Q: What does MACE-MPA-0 (machine-learned potential) give for monoclinic Mn6ZnSn (Pm) (remark: doubtful; without LO-TO splitting)?
A: The highest-frequency Γ mode without LO–TO splitting is 217 cm-1.

Task: estimate the PET-OMat-S (machine-learned potential) result for monoclinic Ti2Ge3 (C2/m) (remark: without LO-TO splitting).
Answer: highest-frequency Γ mode without LO–TO splitting 294 cm-1

Task: estimate the EAM (force field) result for monoclinic Co4Cu3Al (Cm) (remark: without LO-TO splitting).
Answer: highest-frequency Γ mode without LO–TO splitting 332 cm-1

Task: estimate the PET-MAD-S 1.6 (machine-learned potential) result for tetragonal AuCu2Ag (I-4m2) (remark: without LO-TO splitting).
Answer: highest-frequency Γ mode without LO–TO splitting 184 cm-1

Q: What does PET-OMat-S (machine-learned potential) give for rhombohedral Sr4PdAg3 (R-3m) (remark: without LO-TO splitting)?
A: The highest-frequency Γ mode without LO–TO splitting is 126 cm-1.

Task: estimate the MACE-MPA-0 (machine-learned potential) result for CdPb4S5 (I4/mmm) (remark: without LO-TO splitting).
Answer: highest-frequency Γ mode without LO–TO splitting 293 cm-1

Task: estimate the PET-OMat-S (machine-learned potential) result for rhombohedral TiTaCo3Ir (R3m) (remark: without LO-TO splitting).
Answer: highest-frequency Γ mode without LO–TO splitting 353 cm-1

Q: What does SevenNet-l3i5 (machine-learned potential) give for NiPt2PdSi4 (Pm) (remark: without LO-TO splitting)?
A: The highest-frequency Γ mode without LO–TO splitting is 385 cm-1.

Task: estimate the PET-OMat-S (machine-learned potential) result for Be4CdSe2Te3 (R3m) (remark: without LO-TO splitting).
Answer: highest-frequency Γ mode without LO–TO splitting 539 cm-1

Task: estimate the Stillinger-Weber (force field) result for tetragonal ordered Hg0.2Cd0.8S (I-4) (remark: without LO-TO splitting).
Answer: highest-frequency Γ mode without LO–TO splitting 377 cm-1

Task: estimate the GGA-PBEsol result for MnFeHfGe2 (I-4m2) (remark: without LO-TO splitting).
Answer: highest-frequency Γ mode without LO–TO splitting 315 cm-1

Q: What does PET-OMat-S (machine-learned potential) give for TiV4Nb (F-43m) (remark: without LO-TO splitting)?
A: The highest-frequency Γ mode without LO–TO splitting is 321 cm-1.

Q: What does MACE-MPA-0 (machine-learned potential) give for tetragonal Ru2RhCo4Ni (P4/mmm) (remark: without LO-TO splitting)?
A: The highest-frequency Γ mode without LO–TO splitting is 226 cm-1.

Q: What does GGA-PBEsol give for AlB4N5 (I-4m2) (remark: without LO-TO splitting)?
A: The highest-frequency Γ mode without LO–TO splitting is 1189 cm-1.

Task: estimate the PET-MAD-S 1.6 (machine-learned potential) result for monoclinic HfZr3Si2Ge2 (Pm) (remark: without LO-TO splitting).
Answer: highest-frequency Γ mode without LO–TO splitting 379 cm-1

Q: What does GGA-PBEsol give for tetragonal Be2Zn3SSe4 (I-4m2) (remark: without LO-TO splitting)?
A: The highest-frequency Γ mode without LO–TO splitting is 541 cm-1.

Q: What does PET-OMAD-S+D3(BJ) (machine-learned potential) give for rhombohedral LaH2I (R-3m) (remark: without LO-TO splitting)?
A: The highest-frequency Γ mode without LO–TO splitting is 1001 cm-1.

Task: estimate the GGA-PBEsol result for Co2PtTiSi2 (P-4m2) (remark: without LO-TO splitting).
Answer: highest-frequency Γ mode without LO–TO splitting 410 cm-1

Q: What does r2SCAN meta-GGA give for triclinic GaSeTe (P1) (remark: without LO-TO splitting)?
A: The highest-frequency Γ mode without LO–TO splitting is 244 cm-1.

Q: What does PET-OMat-S (machine-learned potential) give for hexagonal MnCoGe (P-62m) (remark: without LO-TO splitting)?
A: The highest-frequency Γ mode without LO–TO splitting is 310 cm-1.

Q: What does PBEsol+D3(BJ) give for rhombohedral HgGaSbTe (R3m) (remark: without LO-TO splitting)?
A: The highest-frequency Γ mode without LO–TO splitting is 225 cm-1.

Task: estimate the r2SCAN meta-GGA result for LaPb2TaO6 (I4/m) (remark: without LO-TO splitting).
Answer: highest-frequency Γ mode without LO–TO splitting 789 cm-1

Q: What does GGA-PBEsol give for monoclinic Sr2YScAg4Zn4 (C2/m) (remark: without LO-TO splitting)?
A: The highest-frequency Γ mode without LO–TO splitting is 197 cm-1.

Q: What does r²SCAN+D3(BJ) give for triclinic C10H10Br2N2 (P-1) (remark: without LO-TO splitting)?
A: The highest-frequency Γ mode without LO–TO splitting is 3221 cm-1.

Q: What does GGA-PBEsol give for Fe2Pt3Ni7 (C2/m) (remark: without LO-TO splitting)?
A: The highest-frequency Γ mode without LO–TO splitting is 270 cm-1.

Q: What does MACE-MPA-0 (machine-learned potential) give for monoclinic K2HgSnS4 (C2) (remark: without LO-TO splitting)?
A: The highest-frequency Γ mode without LO–TO splitting is 340 cm-1.

Task: estimate the EAM (force field) result for rhombohedral MgTi3Fe4 (R-3m) (remark: without LO-TO splitting).
Answer: highest-frequency Γ mode without LO–TO splitting 371 cm-1

Task: estimate the PET-MAD-S 1.6 (machine-learned potential) result for tetragonal TiPt2Al (P4/mmm) (-2% biaxial strain parallel to (001)) (remark: without LO-TO splitting).
Answer: highest-frequency Γ mode without LO–TO splitting 344 cm-1

Q: What does PET-MAD-S 1.6 (machine-learned potential) give for monoclinic Zn6STeSe4 (C2/m) (remark: without LO-TO splitting)?
A: The highest-frequency Γ mode without LO–TO splitting is 225 cm-1.

Task: estimate the PET-OMat-S (machine-learned potential) result for hexagonal Ni2Co3In3 (P-62m) (remark: without LO-TO splitting).
Answer: highest-frequency Γ mode without LO–TO splitting 242 cm-1

Q: What does MACE-MPA-0+D3(BJ) (machine-learned potential) give for rhombohedral PbLaPSe (R3m) (remark: without LO-TO splitting)?
A: The highest-frequency Γ mode without LO–TO splitting is 225 cm-1.

Task: estimate the MACE-MPA-0 (machine-learned potential) result for rhombohedral MgPb4Se5 (R-3m) (remark: without LO-TO splitting).
Answer: highest-frequency Γ mode without LO–TO splitting 231 cm-1